According to PBEsol ΔSCF on r²SCAN+rVV10 geometries, a surface O atom (bonded to Hf, and to Ga of the adsorbate; accepting an H bond from O; level with the adsorbate-free surface's top heavy atom) beside the adsorbed product of the step O-H* + Ga(NMe2)3 → O-Ga(NMe2)2* + HNMe2 on hydroxylated (-111) face of monoclinic-phase HfO2 bearing 2.3 terminal and 2.3 bridging OH groups per square nanometer (adsorbate coverage of 0.76 per nm²) (remark: its lab check passed, but had no case like this; the product may have lower forms) has an O 1s binding energy (referenced to the vacuum level of the adsorbate-free surface, calibrated to one measured line) of 534.86 eV and an O 1s core-level shift with respect to the substrate line of -0.49 eV.

At the r²SCAN ΔSCF on r²SCAN+rVV10 geometries level, an O atom (bonded to C and Hf, and to Si of the surface) of intact adsorbed Hf(MeCp)2Me(OMe) on amorphous SiO2 with 4.1 F atoms/nm² (adsorbate coverage of 0.69 per nm²) (remark: its lab check passed, but had no case like this; one small patch, and a learned potential made the glass; the surface is metastable, as it has a lower form; partly dissociated, with a bond stretched by over 18%) shows an O 1s binding energy (referenced to the vacuum level of the adsorbate-free surface, calibrated to one measured line) of 538.62 eV, an O 1s core-level shift with respect to the substrate line of -0.18 eV, an O 1s XPS shift due to initial-state effects, measured from the substrate's own peak of 0.29 eV and a relaxation contribution to the O 1s chemical shift with respect to the substrate peak of -0.47 eV.

According to PBEsol ΔSCF on r²SCAN+rVV10 geometries, a surface O atom (bonded to H and Zr, and to Hf of the adsorbate; donating an H bond to O; 0.9 Å above the adsorbate-free surface's top heavy atom) beside reacted HfCp2Cl2 (split into C10H10ClHf (on O) and Cl (on Zr)) on monoclinic ZrO2(-111) hydroxylated to 4.5 bridged OH groups/nm² (adsorbate coverage of 0.75 per nm²) (remark: its lab check passed, but had no case like this; other products may be lower) has an O 1s binding energy (referenced to the vacuum level of the adsorbate-free surface, calibrated to one measured line) of 536.38 eV and an O 1s core-level shift with respect to the substrate line of 1.55 eV.